DFT results

Crystal & Space group & Case & Method & Remark & Calculated bandgap [eV] \\
\hline
Mo2IrO6 & P-3m1 & at 10 GPa & HSE06 & not the ground state & 0.00 \\